First-principles data

formula, system, theory, remark, result
substitutional W on an Ga site with added F near the amorphous HfO2/amorphous InGaZnO4 interface, 2.8 Å from interface 1 on the amorphous InGaZnO4 side, DFT (r2SCAN), one site in one model; a lower state of another sort isn't counted; its depth differs with its charge; not checked against measurements, "passivation reaction energy (negative if exothermic) exchanging atoms with F2 molecules (Fermi level at mid-gap of amorphous InGaZnO4) -2.41 eV; passivation reaction energy (negative if exothermic) from HF, releasing 1/2 H2 (Fermi level at mid-gap of amorphous InGaZnO4) 0.41 eV"
V_O–2F complex near the a-Al2O3/β-Ga2O3(-201) interface, 1.1 Å from interface 1 on the β-Ga2O3 side, hybrid DFT (HSE06), one site in one model; includes a wider rearrangement of the stack; not checked against measurements, "passivation reaction energy (negative if exothermic) exchanging atoms with F2 molecules (Fermi level at mid-gap of β-Ga2O3) -5.10 eV; passivation reaction energy (negative if exothermic) from 2 HF, releasing H2 (Fermi level at mid-gap of β-Ga2O3) 0.71 eV"
"missing O atom with F added, near the boundary of amorphous La2O3 on amorphous SiO2", 0.3 Å from interface 1 on the amorphous SiO2 side, DFT (r2SCAN), one site in one model; not checked against measurements, "passivation reaction energy (negative if exothermic) exchanging atoms with F2 molecules (Fermi level at mid-gap of amorphous La2O3) -5.95 eV; passivation reaction energy (negative if exothermic) from HF, releasing 1/2 H2 (Fermi level at mid-gap of amorphous La2O3) -3.14 eV"
an N dangling bond (backed by two Si and one Ga) with added F near the interface of Si3N4 on the polar faces of GaN, "1.3 Å into the amorphous Si3N4 from interface 1, the Ga face, (0001), of GaN against Si3N4", hybrid DFT (HSE06), "one site in one model; the site was built around H, so may be tight; a lower structure may be missing; the passivant doesn't stay bonded at the defect; the defect moves or rebonds away from this site; not checked against measurements", "passivation reaction energy (negative if exothermic) exchanging atoms with F2 molecules (Fermi level at mid-gap of GaN) -1.67 eV; passivation reaction energy (negative if exothermic) from HF, releasing 1/2 H2 (Fermi level at mid-gap of GaN) 1.24 eV"